Simulation summary

hexagonal ScAuSi in P6_3mc was studied in DFT (r2SCAN), where its avg. Bader charge (Sc) equals 1.63 e, its avg. Bader charge (Au) equals -1.47 e and its avg. Bader charge (Si) equals -0.16 e.
Within DFT (r2SCAN), orthorhombic BaCa2Ag in Immm is found to have an avg. Bader charge (Ba) of 0.90 e, an avg. Bader charge (Ca) of 0.56 e and an avg. Bader charge (Ag) of -2.02 e.
tetragonal HfTiCu3 in P4/nmm was studied in DFT (r2SCAN), where its avg. Bader charge (Hf) equals 1.39 e, its avg. Bader charge (Ti) equals 0.82 e and its avg. Bader charge (Cu) equals -0.72 e.
Within DFT (r2SCAN), monoclinic Y2NiPtBi2 in Pm is found to have an avg. Bader charge (Y) of 1.69 e, an avg. Bader charge (Ni) of -0.82 e, an avg. Bader charge (Pt) of -1.53 e and an avg. Bader charge (Bi) of -0.51 e.
Within r2SCAN+rVV10, Ba3Bi4 in Cmcm is found to have an avg. Bader charge (Ba) of 1.24 e and an avg. Bader charge (Bi) of -0.93 e.
Within r2SCAN+rVV10, monoclinic CaSb3 in C2/m is found to have an avg. Bader charge (Ca) of 1.42 e and an avg. Bader charge (Sb) of -0.47 e.
Within r2SCAN+rVV10, GaSiTe3 in C2/m is found to have an avg. Bader charge (Ga) of 0.54 e, an avg. Bader charge (Si) of 0.84 e and an avg. Bader charge (Te) of -0.46 e.
Within r2SCAN+U, monoclinic Cu2Mn3O8 in C2/m is found to have an avg. Bader charge (Cu) of 1.27 e, an avg. Bader charge (Mn) of 1.98 e and an avg. Bader charge (O) of -1.06 e.
Within DFT (r2SCAN), tetragonal BaRhZn2In in P4/mmm is found to have an avg. Bader charge (Ba) of 1.22 e, an avg. Bader charge (Rh) of -1.10 e, an avg. Bader charge (Zn) of -0.04 e and an avg. Bader charge (In) of -0.04 e.
tetragonal BaPd4In2 in I4/mcm was studied in DFT (r2SCAN), where its avg. Bader charge (Ba) equals 1.26 e, its avg. Bader charge (Pd) equals -0.56 e and its avg. Bader charge (In) equals 0.50 e.
rhombohedral SrB2Se4 in R-3 was studied in r2SCAN+rVV10, where its avg. Bader charge (Sr) equals 1.58 e, its avg. Bader charge (B) equals 1.04 e and its avg. Bader charge (Se) equals -0.91 e.
AlSbO4 in I41md was studied in DFT (r2SCAN), where its avg. Bader charge (Al) equals 2.60 e, its avg. Bader charge (Sb) equals 3.13 e and its avg. Bader charge (O) equals -1.43 e.
orthorhombic Sc2Pt4GaSn in Amm2 was studied in DFT (r2SCAN), where its avg. Bader charge (Sc) equals 1.71 e, its avg. Bader charge (Pt) equals -1.14 e, its avg. Bader charge (Ga) equals 0.54 e and its avg. Bader charge (Sn) equals 0.59 e.
monoclinic ordered Cs0.5K1.5TlCl3 in C2/m was studied in r2SCAN+rVV10, where its avg. Bader charge (Cs) equals 0.84 e, its avg. Bader charge (K) equals 0.85 e, its avg. Bader charge (Tl) equals 0.73 e and its avg. Bader charge (Cl) equals -0.81 e.
trigonal NaCaAcBr6 in P-31c was studied in r2SCAN+rVV10, where its avg. Bader charge (Na) equals 0.89 e, its avg. Bader charge (Ca) equals 1.56 e, its avg. Bader charge (Ac) equals 2.18 e and its avg. Bader charge (Br) equals -0.77 e.
Within r2SCAN+rVV10, orthorhombic C10H8N2O5 in Ima2 is found to have an avg. Bader charge (C) of 0.61 e, an avg. Bader charge (H) of 0.36 e, an avg. Bader charge (O) of -1.25 e and an avg. Bader charge (N) of -1.36 e.
Y3SnCN in P-3m1 was studied in DFT (r2SCAN), where its avg. Bader charge (Y) equals 1.76 e, its avg. Bader charge (Sn) equals -1.11 e, its avg. Bader charge (C) equals -2.14 e and its avg. Bader charge (N) equals -2.03 e.
orthorhombic ScZr3Fe in Pnma was studied in DFT (r2SCAN), where its avg. Bader charge (Sc) equals 1.19 e, its avg. Bader charge (Zr) equals 0.29 e and its avg. Bader charge (Fe) equals -2.05 e.
orthorhombic Pt2Zn in Pnma was studied in DFT (r2SCAN), where its avg. Bader charge (Pt) equals -0.37 e and its avg. Bader charge (Zn) equals 0.74 e.
Within DFT (r2SCAN), hexagonal Sc5HfAl3 in P6_3/mcm is found to have an avg. Bader charge (Sc) of 1.22 e, an avg. Bader charge (Hf) of 0.35 e and an avg. Bader charge (Al) of -2.16 e.
Y2SnF8 in C2/m was studied in DFT (r2SCAN), where its avg. Bader charge (Y) equals 2.42 e, its avg. Bader charge (Sn) equals 1.69 e and its avg. Bader charge (F) equals -0.82 e.
Within r2SCAN+rVV10, monoclinic C6H6N4O3Pb in P2_1/c is found to have an avg. Bader charge (Pb) of 1.50 e, an avg. Bader charge (C) of 0.46 e, an avg. Bader charge (O) of -1.27 e, an avg. Bader charge (N) of -0.52 e and an avg. Bader charge (H) of 0.28 e.
triclinic Al17O21N3 in P1 was studied in DFT (r2SCAN), where its avg. Bader charge (Al) equals 2.57 e, its avg. Bader charge (O) equals -1.73 e and its avg. Bader charge (N) equals -2.43 e.
Within r2SCAN+rVV10, orthorhombic YTeO3(NO3) in Cmce is found to have an avg. Bader charge (Y) of 2.32 e, an avg. Bader charge (N) of 0.88 e, an avg. Bader charge (Te) of 2.45 e and an avg. Bader charge (O) of -0.94 e.